First-principles data

Q: What does r2SCAN+SOC give for Al3B4N6As [R3m]?
A: The ΔE_f is -0.8 eV per atom.

Task: estimate the r2SCAN+rVV10 result for Ga4NiRu2La [R-3m] (remark: doubtful: it includes the strain energy of another functional's geometry).
Answer: ΔE_f -0.5 eV per atom

Q: What does r2SCAN+SOC give for MoTiHf2Si2 [P2_1/m] (remark: doubtful: it includes the strain energy of another functional's geometry)?
A: The ΔE_f is -0.8 eV per atom.

Task: estimate the BEEF-vdW result for Hf3Ta3NbC7 [I4mm].
Answer: ΔE_f -0.8 eV per atom

Task: estimate the rVV10 result for a 2D sheet of MoTaTe4 [Pmn2_1] (number of layers: 1).
Answer: ΔE_f -0.1 eV per atom

Task: estimate the PET-OMAD-S (machine-learned potential) result for AlIn5P6 [R3].
Answer: ΔE_f -0.3 eV per atom

Q: What does DFT-PBEsol give for SnBr2 [P63/m]?
A: The ΔE_f is -0.9 eV per atom.
Experimentally, SnBr2 (Pnma) has a formation enthalpy of -63.6 kcal/mol (single crystal, 298 K).

Q: What does r2SCAN+SOC give for Ir2Ti2SiGe [P-6m2]?
A: The ΔE_f is -0.8 eV per atom.

Task: estimate the DFT-PBEsol result for MoHfSi [P-62m].
Answer: ΔE_f -0.7 eV per atom

Q: What does r2SCAN+D3(BJ) give for a sheet of LaBrI2 [Cmcm] (1 layer)?
A: The ΔE_f is -2.1 eV per atom.

Task: estimate the DFT-HSE06 result for Sc4Ir3 [R-3m] (remark: doubtful: it includes the strain energy of another functional's geometry).
Answer: ΔE_f -1.1 eV per atom

Task: estimate the LDA+SOC result for Cu3ZrHf [Cmcm] (remark: doubtful: it includes the strain energy of another functional's geometry).
Answer: ΔE_f -0.1 eV per atom